Calculated properties

DFT-PBEsol predicts that interstitial H in Mg3Pd13Si2 [P4/mmm] has a single-atom hydrogen binding energy in the host of 0.75 eV, an effective volume of one added hydrogen atom of 2.5 Å³ and a total magnetic moment of the cell with one extra H atom relative to the pristine cell of 0.00 Bohr magnetons.
DFT (r2SCAN) predicts that hydrogen in an interstitial position (H_i) in Sn5Te6 [P-1, No. 2] has a single-atom hydrogen binding energy in the host of -0.38 eV, an effective volume of one added hydrogen atom of 42.5 Å³ and a total magnetic moment of the cell with one extra H atom relative to the pristine cell of 0.00 Bohr magnetons.
DFT (LDA) gives hydrogen in an interstitial position (H_i) in InNi3Sb2Zr3 [Imm2, No. 44] a single-atom hydrogen binding energy in the host of -0.08 eV, an effective volume of one added hydrogen atom of 1.4 Å³ and a total magnetic moment of the cell with one extra H atom relative to the pristine cell of 0.00 Bohr magnetons.
DFT (r2SCAN) gives hydrogen in an interstitial position (H_i) in rocksalt lanthanum antimonide [Fm-3m, No. 225] a single-atom hydrogen binding energy in the host of -0.75 eV, an effective volume of one added hydrogen atom of -1.2 Å³ and a total magnetic moment of the cell with one extra H atom relative to the pristine cell of 0.00 Bohr magnetons.
BEEF-vdW gives interstitial H in K3Pd8Hg [R3m] a single-atom hydrogen binding energy in the host of 0.40 eV, an effective volume of one added hydrogen atom of 6.1 Å³ and a total magnetic moment of the cell with one extra H atom relative to the pristine cell of 0.00 Bohr magnetons.
DFT (r2SCAN) predicts that hydrogen in an interstitial position (H_i) in N21Na6Zr14 [P-3, No. 147] has a single-atom hydrogen binding energy in the host of 1.86 eV, an effective volume of one added hydrogen atom of -0.7 Å³ and a total magnetic moment of the cell with one extra H atom relative to the pristine cell of 0.00 Bohr magnetons.
DFT-PBEsol gives hydrogen in an interstitial position (H_i) in purple plague (AuAl2) a single-atom hydrogen binding energy in the host of -0.83 eV, an effective volume of one added hydrogen atom of 3.4 Å³ and a total magnetic moment of the cell with one extra H atom relative to the pristine cell of 0.00 Bohr magnetons.
DFT (r2SCAN) gives hydrogen in an interstitial position (H_i) in AlInLa2O6 [P21/c, No. 14] a single-atom hydrogen binding energy in the host of -3.03 eV, an effective volume of one added hydrogen atom of 12.5 Å³ and a total magnetic moment of the cell with one extra H atom relative to the pristine cell of 1 Bohr magnetons.
DFT (r2SCAN) gives hydrogen in an interstitial position (H_i) in Mg5Sc [P3m1, No. 156] (remark: in a cell of 24 atoms) a single-atom hydrogen binding energy in the host of 1.08 eV and an effective volume of one added hydrogen atom of 1.5 Å³.
DFT (r2SCAN) gives hydrogen in an interstitial position (H_i) in Bi2CaPb2 [R-3m, No. 166] (remark: in a cell of 15 atoms, may include the filling of a band) a single-atom hydrogen binding energy in the host of -1.13 eV.
DFT (r2SCAN) gives hydrogen in an interstitial position (H_i) in Er6Pd2Ru [P-62m, No. 189] (remark: 4f moments left out) a single-atom hydrogen binding energy in the host of 0.93 eV, an effective volume of one added hydrogen atom of 4.5 Å³ and a total magnetic moment of the cell with one extra H atom relative to the pristine cell of 0.00 Bohr magnetons.
DFT (r2SCAN) predicts that hydrogen in an interstitial position (H_i) in Os3SiTi2 [P63/mmc, No. 194] has a single-atom hydrogen binding energy in the host of 0.22 eV, an effective volume of one added hydrogen atom of 0.9 Å³ and a total magnetic moment of the cell with one extra H atom relative to the pristine cell of 0.00 Bohr magnetons.
DFT (r2SCAN) predicts that interstitial H in Li2Sm2Ge3 [Cmcm] (remark: 4f moments left out) has a single-atom hydrogen binding energy in the host of -0.21 eV, an effective volume of one added hydrogen atom of 5.0 Å³ and a total magnetic moment of the cell with one extra H atom relative to the pristine cell of 0.00 Bohr magnetons.
DFT (r2SCAN) gives hydrogen in an interstitial position (H_i) in Ag7LaZn5 [Imm2, No. 44] a single-atom hydrogen binding energy in the host of -0.27 eV, an effective volume of one added hydrogen atom of 2.6 Å³ and a total magnetic moment of the cell with one extra H atom relative to the pristine cell of 0.00 Bohr magnetons.
r²SCAN+rVV10 predicts that hydrogen in an interstitial position (H_i) in Al2As3In [Cc, No. 9] has a single-atom hydrogen binding energy in the host of -1.91 eV, an effective volume of one added hydrogen atom of 13.1 Å³ and a total magnetic moment of the cell with one extra H atom relative to the pristine cell of 0.00 Bohr magnetons.
DFT (r2SCAN) gives hydrogen in an interstitial position (H_i) in CaN36Na9Zr24 [P2, No. 3] a single-atom hydrogen binding energy in the host of 1.87 eV, an effective volume of one added hydrogen atom of -0.6 Å³ and a total magnetic moment of the cell with one extra H atom relative to the pristine cell of 0.00 Bohr magnetons.
DFT-PBEsol gives hydrogen in an interstitial position (H_i) in Mg21N30Ta10 [Cm, No. 8] a single-atom hydrogen binding energy in the host of -1.26 eV, an effective volume of one added hydrogen atom of 2.9 Å³ and a total magnetic moment of the cell with one extra H atom relative to the pristine cell of 0.00 Bohr magnetons.
DFT (r2SCAN) gives hydrogen in an interstitial position (H_i) in LiLuMg6 [P-43m, No. 215] a single-atom hydrogen binding energy in the host of 0.96 eV, an effective volume of one added hydrogen atom of 1.7 Å³ and a total magnetic moment of the cell with one extra H atom relative to the pristine cell of 0.00 Bohr magnetons.
DFT (r2SCAN) predicts that interstitial H in Ba6Mg21Al2 [I4/mmm] has a single-atom hydrogen binding energy in the host of 0.92 eV, an effective volume of one added hydrogen atom of -10.8 Å³ and a total magnetic moment of the cell with one extra H atom relative to the pristine cell of -0.90 Bohr magnetons.
DFT (r2SCAN) gives interstitial H in LiBeSnPN4 [Pc] (remark: may include the filling of a band) a single-atom hydrogen binding energy in the host of -1.74 eV.
DFT (r2SCAN) predicts that hydrogen in an interstitial position (H_i) in BiNb6Te [Pm-3, No. 200] has a single-atom hydrogen binding energy in the host of 0.09 eV and an effective volume of one added hydrogen atom of 3.4 Å³.
DFT (r2SCAN) predicts that hydrogen in an interstitial position (H_i) in Ga3Tb [Pm-3m, No. 221] (remark: 4f moments left out) has a single-atom hydrogen binding energy in the host of -0.45 eV, an effective volume of one added hydrogen atom of 6.5 Å³ and a total magnetic moment of the cell with one extra H atom relative to the pristine cell of 0.00 Bohr magnetons.
DFT (r2SCAN) predicts that hydrogen in an interstitial position (H_i) in GaIrOsTi [F-43m, No. 216] (remark: may include the filling of a band) has a single-atom hydrogen binding energy in the host of -1.48 eV.
BEEF-vdW gives hydrogen in an interstitial position (H_i) in Ca6Mg23 [Fm-3m, No. 225] (remark: in a cell of 29 atoms) a single-atom hydrogen binding energy in the host of 0.39 eV and an effective volume of one added hydrogen atom of -9.3 Å³.